First-principles data

[DFT-PBEsol] hafnium zirconium nitride HfZr2N3 (P-3m1, no. 164): DOS within ~0.4 eV of E_F = 0.302 states/eV per atom
[DFT-PBEsol] CaCdGeP2 (P6_3mc, no. 186), Au incorporated on the Cd sublattice, 1 in 6: a-axis length = 3.952 angstrom, c = 16.59 angstrom, average distance from the dopant site to its 4 nearest neighbors = 2.437 angstrom, ΔV/V (per-atom volumes) = -1.052 %
[LAK] As5PV6 (P-62m, no. 189): calculated bandgap energy = 0.0 eV
[DFT-PBEsol] γ-CuBr (F-43m): a-axis length = 5.585 angstrom, D_calc = 5.470 g cm⁻³, nearest-neighbor distance averaged over all atoms = 2.418 angstrom, avg. distance from Cu to its 4 NNs = 2.418 angstrom; vs lab value: a = 5.68 Å (cubic), density 5.17 g/cm³ (zincblende)
[DFT-PBE] rutile molybdenum dioxide (P4_2/mnm, no. 136), neutral O vacancy, 24-atom cell (remark: doubtful): DOS within ~0.4 eV of E_F = 0.478 states/eV per atom, spin polarisation in the vicinity of the Fermi level = 18.30 %, total spin magnetic moment of the cell = 7.066 μ_B, maximum site-projected spin moment = 1.674 μ_B
[DFT-PBEsol] rock-salt SnTe (Fm-3m), Al substituting for Sn, 1 in 16: a-axis length = 6.258 angstrom, average distance from the dopant site to its 6 nearest neighbors = 3.050 angstrom, ΔV/V (per-atom volumes) = -0.938 %
[PBEsol+D3(BJ)] Mg3SSe5Zn3(010) surface (Cm, no. 8), 18.5 Å film: valence band maximum below the vacuum level = 6.0 eV
[PET-OMAD-S+D3(BJ) (machine-learned potential)] bulk Janus 3R-MoSSe: atomic volume = 17 Å^3/atom